Computed values

DFT-r2SCAN gives a Zn atom (bonded to 4 O; 3.34 Å from the defect) at an O vacancy (charge 0; the missing O was bonded to 1 In and 2 Zn; nearest metals In at 1.3 Å, Zn at 1.7 Å, Zn at 2.7 Å, Zn at 2.8 Å and Zn at 3.2 Å) in amorphous 5:1:6 indium-gallium-zinc oxide (remark: not checked against measurements; a learned potential made the glass; includes a lasting rearrangement of the glass; with the core hole its sign may differ) an initial-state ΔBE(Zn 1s) vs. the Zn mean in the defect-free film of 0.03 eV and a defect-induced initial-state shift in the Zn 1s binding energy of the same atom of 0.06 eV.
ωB97M-V/SMD//B3LYP-D4 gives the second transition state in the aqueous cleavage of the Si-O bond of Si(OH)3-OAs(OH)2 (a cluster model of arsenic-doped oxide) by H3PO4 with H3O⁺ (3 further explicit waters, etchant at 1 mol/L, its parts already together, associative path; at this point: Si-O breaks and 2 H transfers) a Si-O Wiberg bond order (bond to the leaving group) of 0.49, an IAO atomic charge at the Si centre of 1.87 e and a charge of the departing O atom in the intrinsic atomic orbital basis of -0.84 e.
r2SCAN molecular dynamics predicts that one impact of a neutral 50 eV Ar atom on α-quartz SiO2(0001) with 9.7 geminal silanols per nm² after 6.3 OH per nm² were exchanged for F (impacting along the normal, in-plane distances 0.42 Å from the uppermost F and 1.70 Å from H 0.1 Å below the top, at 0 K) (remark: the total energy wasn't well conserved; one trajectory, not a mean) has a highest single-atom silicon recoil energy in the target of 8.96 eV, a highest single-atom oxygen recoil energy in the target of 11.36 eV, a highest single-atom hydrogen recoil energy in the target of 0.74 eV and a highest single-atom fluorine recoil energy in the target of 20.28 eV.
DD-RSH-CAM predicts that an interstitial molybdenum atom in AlGaSb2 [P-4m2] (ordered alloy) (remark: a lower state may be missing; this method missed its lab check on levels) has a 300 K emission peak width (FWHM) for capture of a CBM electron by the +1 charge state of 0.20 eV.
DFT-HSE06 predicts that Co on B's site in BN [F-43m] (charge -1, spin 3/2, about Td symmetry, nucleus: N with 3 B at 1.50 Å and 1 Co at 1.82 Å, 1.82 Å from the atom with the most spin, mean of 4 alike) has a nitrogen-14 hyperfine interaction tensor eigenvalue closest to zero of 0.14 MHz, a ¹⁴N principal hyperfine coupling constant (middle by magnitude) of 0.14 MHz, an A(¹⁴N) principal value (largest in magnitude) of 4.92 MHz and a core polarisation term of the ¹⁴N isotropic HFCC of -1.50 MHz.
optB88-vdW//rev-vdW-DF2 predicts that the elementary step CHCCCHCHO* + O* → CHCCCHCO* + OH* on Rh(100) (remark: the same calculation in rev-vdW-DF2 missed its lab check) has an activation barrier with respect to the separately adsorbed reactants of 1.28 eV.
r2SCAN+rVV10 predicts that a bilayer of MoSSe (Se-Mo-S from the bottom) on MoSSe (S-Mo-Se from the bottom) in AbA BcB stacking (at -2% biaxial strain, sites lettered from the bottom, anions in capitals) (remark: not checked against measurements) has an interlayer distance between facing atomic planes of 3.346 Å, a ΔV (top vacuum − bottom vacuum) of -28.8 mV, a rigid-layer shear mode frequency of 16.6 1/cm, a LB mode frequency (rigid-layer approximation) of 30.6 1/cm, an energy difference between the two topmost valence bands at K of 34 meV and a difference in mean electrostatic potential at the atomic sites (upper layer minus lower) of -26.8 mV.
binary-encounter-Bethe (BEB) theory on Hartree-Fock orbitals with an ωB97M-V threshold predicts that gaseous InFI (name: fluoroiodoindium) (remark: this method missed its lab check) has a peak total electron-impact ionisation cross-section of 9.57 Å².
DFT-PBEsol gives Nb at the Cu(111)/TiN(111) coincidence interface with Ti-terminated TiN (0.66 nm² of interface per solute atom, surface cell ratio 4:3, relative rotation 30°, residual TiN strain -2.4% / -2.4%) (remark: the same calculation in r2SCAN missed its lab check; an idealized interface, with no sites tried inside the TiN; the conductor would break within itself first) a Δ(2γ_int) per solute atom in the Rice-Wang model, solute on the Cu fracture surface (negative = embrittling) of 0.51 eV.
r2SCAN on HSE06 geometries gives aluminum at the hafnium position adjacent to an interstitial lithium atom in monoclinic hafnium oxide [P2_1/c] (charge +1, spin 1/2, about C1 symmetry, nucleus: O with 1 Al at 1.90 Å, 1 Li at 1.92 Å, 1 O at 2.17 Å and 2 Hf at 2.20 to 2.74 Å, with the most spin) (remark: in a test radical the isotropic part was over 25% off the all-electron value) a ¹⁷O hyperfine coupling (A_xx + A_yy + A_zz)/3 of -82.1 MHz and an anisotropic part b of the ¹⁷O hyperfine interaction (A∥ = a_iso + 2b) of -79.5 MHz.
r2SCAN+rVV10//rev-vdW-DF2 gives CF2CCHC(CF2)OH on the (101) face of Al/Cu-terminated θ-CuAl2 (remark: the same calculation in rev-vdW-DF2 missed its lab check) an adsorption energy, with more negative values meaning stronger binding of -2.72 eV and a formation energy relative to H2O(g), CH4(g), HF(g) and H2(g) of 9.66 eV.
HSE06 ΔSCF gives an O atom (bonded to 4 Al at 1.84 to 1.90 Å; 4.4 Å from the defect's centre; 3.5 Å into the amorphous Al2O3 from the interface) at an O vacancy (charge +2; 5.1 Å into the amorphous Al2O3 from the interface) in a stack of a-HfO2-coated a-Al2O3 (remark: atoms' shifts narrowly missed their lab check; one small model of the interface; includes a wider rearrangement of the stack) an O 1s core-level shift with respect to the mean binding energy in the interior of a-Al2O3 without the defect of 2.11 eV.
r2SCAN + Landauer transport gives P at the Σ27 (115)[1-10] symmetric tilt grain boundary in fcc Cu (substituting for Cu, 3.01 solute atoms per nm²) (remark: this method missed its lab check on pure metals' clean boundaries; may depend on the cell's size; may not be converged; the boundary changed form in its last relaxation) an excess specific resistance relative to the clean boundary of 0.236 fΩ m², a resistance-area product of 0.358 fΩ m², a mean probability of electron backscattering at the interface of 28.8 % and a G/A (Landauer) of 0.8050 ×10¹⁵ S/m².
ωB97X-D3(BJ) gives the product complex of the gas-phase protolysis Ir(hfac)(CO)2 + CH3OH → Ir(CH3O)(CO)2 + Hhfac (singlet; Hhfac: hexafluoroacetylacetone (enol), hfac: hexafluoroacetylacetonate) a separation of the hydrogen and oxygen atoms between which the reaction forms a bond of 0.98 Å and a H-O MBO (bond formed on reaction) of 0.88.
RPBE predicts that Co diffusion along the (11-23)[1-100] symmetric tilt grain boundary in hcp Ru (remark: the same calculation in r2SCAN missed its lab check; may depend on the cell's width) has an E_m(Co_i) along [11-2-2], interstitial or interstitialcy of 1.31 eV.
DD-PBE0 on HSE06 geometries predicts that carbon at the aluminum position adjacent to carbon at the oxygen position in alpha-alumina (charge 0, spin 1/2, about C1 symmetry, nucleus: C with 1 C at 1.34 Å and 2 O at 1.36 to 1.37 Å, part of the defect, 1.34 Å from the atom with the most spin) has an isotropic ¹³C hyperfine coupling constant of -40.6 MHz, a dipolar part of the ¹³C hyperfine interaction, (A∥ − A_iso)/2 of -4.47 MHz and a spin density integrated over the atom's Voronoi cell of 0.001 electrons.
DFT-HSE06 gives antisite silicon on the nitrogen sublattice adjacent to titanium at the silicon position in β-silicon nitride (most stable configuration of each charge state) (remark: not checked against measurements) a lowest principal value of the force dipole tensor at defect charge q = +1, Fermi level at the top of the valence band (positive when it dilates the crystal) of 16.4 eV, an intermediate principal component of the defect elastic dipole in charge state +1, Fermi energy at the valence-band maximum, positive for a defect that expands the host of 24.5 eV and a largest elastic dipole eigenvalue at charge +1, Fermi energy at the valence-band maximum (positive if the lattice expands) of 43.7 eV.
r2SCAN+rVV10//rev-vdW-DF2 gives Ru(CO)4 adsorbed on the Al/Ru termination of RuAl(110) (remark: the same calculation in rev-vdW-DF2 missed its lab check on binding energies; a bond is so stretched that an adsorbate may be little more than its pieces; a ligand is bound by another atom than usual; the slab's lower magnetic state isn't used) a harmonic Gibbs free energy of adsorption at 10 Pa and 200 °C of -4.60 eV, a harmonic Gibbs free energy of adsorption at 10 Pa and 300 °C of -4.26 eV and a harmonic Gibbs free energy of adsorption at 10 Pa and 400 °C of -3.93 eV.
LAK on r2SCAN geometries predicts that an O atom (bonded to 2 In and 1 Ga; 3.25 Å from the defect) at interstitial H (charge -1; as a hydroxyl; nearest metals Ga at 2.5 Å, In at 2.6 Å, Ga at 2.8 Å, In at 2.9 Å and Ga at 2.9 Å) in amorphous In-Ga mixed oxide with a molar In-to-Ga ratio of 1:2 (remark: such values missed their lab check; a learned potential made the glass; metals trap two of the electrons, and in HSE06 such forms are almost never as stable as charge +1; includes a lasting rearrangement of the glass) has an oxygen-17 quadrupolar coupling C_Q of -2.80 MHz.
DFT-r2SCAN predicts that an O atom (bonded to 4 In; to 3 In without the defect; 3.44 Å from the defect) at an O vacancy holding one H (charge -1; as H on metal; the missing O was bonded to 3 In and 1 Zn; nearest metals In at 2.1 Å, In at 2.1 Å, Zn at 2.2 Å, In at 2.6 Å and Zn at 3.7 Å) in amorphous In-Ga-Zn oxide (In:Ga:Zn = 10:1:1) (remark: such values missed their lab check; a learned potential made the glass; it may ionize in a larger cell; metals trap two of the electrons, and in HSE06 such forms are almost never as stable as charge +1) has an oxygen-17 quadrupolar coupling C_Q of 4.30 MHz and a quadrupolar asymmetry parameter η_Q of 0.29.
PBEsol on HSE06 geometries predicts that aluminum at the hafnium position adjacent to tantalum at the hafnium position in HZO (HfZrO4) [Pc] (polar orthorhombic phase, Hf and Zr in alternate (001) planes, charge +1, spin 1/2, about C1 symmetry, nucleus: Hf with 7 O at 2.05 to 2.27 Å, 3.72 Å from the atom with the most spin) has a spin density integrated over the atom's Voronoi cell of -0.001 electrons.
harmonic transition-state theory on RPBE//rev-vdW-DF2 gives the reaction Si3H8* → SiH3SiHSiH3* + H* on Si-terminated NiSi2(111) precovered with 15.6 Ni per nm² (1.15 nm² cell) (remark: an adsorbate has partly split; it may split as it lands; the barrier may be far too high, as the path may not begin at the reactant's lowest pose) a log10 of the rate constant of the forward reaction in s⁻¹ at 200 °C of 8.3, a log10 of the rate constant of the forward reaction in s⁻¹ at 300 °C of 9.1 and a log10 of the rate constant of the forward reaction in s⁻¹ at 400 °C of 9.7.
RPBE//rev-vdW-DF2 gives the reaction SiCl2F2* → SiCl2F* + F* on Ru/Si-terminated CsCl-type RuSi(110) precovered with 12.3 F per nm² (0.97 nm² cell) (remark: the surface itself rearranges; the layer rearranges into a lower form than its reference; the layer has a lower arrangement that the search missed; counts from the reactant's rearranged layer; may include a further rebuilding of the surface; only an estimate, as no saddle converged; the reactant is unbound in this method, so this means little) an activation barrier relative to the adsorbed reactant of 3.48 eV.
ωB97X-D3(BJ) gives the TS of the silylation PtCl2(CO)2(g) + Si2Cl6(g) → Pt(SiCl3)Cl(CO)2(g) + SiCl4(g) (singlet PES) a length of the breaking Pt–Cl bond of 2.49 Å, a bond order (Mayer) of the Pt–Cl bond undergoing cleavage of 0.38, a breaking Si–Si bond length of 2.59 Å, a Mayer bond order of the breaking Si-Si bond of 0.69, a forming Pt–Si bond length of 2.71 Å and a Mayer bond order of the forming Pt-Si bond of 0.19.
r2SCAN on HSE06 geometries gives ruthenium at the titanium position in rutile titanium dioxide (charge +3, spin 1/2, about Cs symmetry, nucleus: Ti with 6 O at 1.84 to 2.11 Å, 3.09 Å from the atom with the most spin, mean of 2 alike) (remark: hardly checked against measurements for such a metal; in a test radical the isotropic part was over 25% off the all-electron value) a ⁴⁷Ti Fermi contact term a_iso of -11.6 MHz and a ⁴⁷Ti anisotropic hyperfine coupling b (A∥ = a + 2b) of -1.78 MHz.
RPBE gives Mn replacing Si at the (131) twin boundary of C54-type TiSi2 (solute density 1.37 per nm², axis labels chosen so that a < b < c) (remark: not checked against measurements) a segregation energy at the most favourable site relative to the corresponding bulk TiSi2 site, negative if bound of -0.75 eV.
HISS predicts that a gold substitutional adjacent to an interstitial lithium atom in silicon (Si) (μ_tot(q = -1) = 1 μB, μ_tot(q = -2) = 0 μB) has a generalized coordinate change ΔQ, charge states -1/-2 of 1.73 amu^½ Å and a largest atomic displacement between the -1 and -2 charge states of 0.08 Å.
r2SCAN on HSE06 geometries predicts that ruthenium at the titanium position in tetragonal strontium titanate (charge +1, spin 3/2, about C1 symmetry, nucleus: O with 1 Ru at 1.94 Å, 1 Ti at 2.01 Å and 2 Sr at 2.67 to 2.74 Å, 1.94 Å from the atom with the most spin) (remark: some of the distortion may be the host's own) has a C_Q(¹⁷O) of -3.91 MHz and a spin density integrated over the atom's Voronoi cell of 0.134 electrons.
DFT-r2SCAN predicts that a Ga atom (bonded to 4 O; 2.45 Å from the defect) at interstitial H (charge +1; as a hydroxyl; nearest metals Ga at 2.5 Å, Zn at 2.5 Å, Zn at 2.8 Å, Ga at 3.0 Å and Zn at 3.3 Å) in amorphous Ga-Zn mixed oxide with a molar Ga-to-Zn ratio of 1:2 (remark: not checked against measurements; a learned potential made the glass; includes a lasting rearrangement of the glass; without the cell's charged background, about 0.2 eV higher per unit of positive charge; with the core hole its sign may differ) has an initial-state ΔBE(Ga 1s) vs. the Ga mean in the defect-free film of 0.02 eV and a defect-induced initial-state shift in the Ga 1s binding energy of the same atom of 0.21 eV.
ωB97X-D3(BJ) gives the gas-phase ligand exchange WBr5 + Al(CH3)3 → W(CH3)Br4 + Al(CH3)2Br an entropy of reaction at 298 K and 1 bar of 4.8 J/(mol K) and a zero-point energy difference (products minus reactants) of 3.8 kJ mol⁻¹.
HSE06 ΔSCF on r2SCAN geometries predicts that copper at the zinc position adjacent to gallium at the zinc position in zinc oxide (ZnO) (charge 0, atom: Ga with 4 O at 1.83 to 1.89 Å, part of the defect) (remark: such values missed their lab check, which had only other elements) has a Ga 2p core-level binding energy shift relative to substitutional Ga on the Zn site in charge state +1 of -0.63 eV.
RPBE on r2SCAN geometries gives Nb on Mo's site in Mo3Al [Pm-3n] (remark: not checked against measurements) a solution energy of Nb relative to bulk Nb and bulk Mo of -0.15 eV.